Computed values

| compound | space group | method | result |
|---|---|---|---|
| Al2Au2Ba | #129 | rSCAN | reflectivity R(λ = 589 nm) 65.09 %; extinction coefficient κ (λ = 589 nm) 3.801; n at 193 nm 1.129; extinction coefficient κ (λ = 193 nm) 1.744 |
| PtIr3Eu2 | #166 | SevenNet-0 (machine-learned potential) | mean atomic volume 19.1 Å³ per atom |